DFT results

trigonal RbCrSe2O8 (P-3)
functional: PET-OMat-S (machine-learned potential)
compression modulus: 24 GPa

tetragonal Sc2AuIn (P4/mmm)
functional: PET-MAD-S 1.6 (machine-learned potential)
compression modulus: 76 GPa

Cs2ZrClBr5 (I4mm)
functional: DFT (r2SCAN)
compression modulus: 11 GPa

MgHf2B6 (P6/mmm), on the lattice of MgTi2B6
functional: PET-OMat-S (machine-learned potential)
compression modulus: 321 GPa

Cs2NaYbF6 (Fm-3m)
functional: DFT (PBEsol)
compression modulus: 38 GPa

B2 uranium antimonide
functional: PET-OMat-S (machine-learned potential)
compression modulus: 75 GPa
measured: bulk modulus 84 GPa (8-coordinate, high-pressure phase)

rhombohedral K4CuP2 (R-3m)
functional: PET-OMat-S (machine-learned potential)
compression modulus: 17 GPa

tetragonal Y5NiTe4 (I4/m), cell parameters taken from Y5NiSe4
functional: MACE-MPA-0 (machine-learned potential)
compression modulus: 113 GPa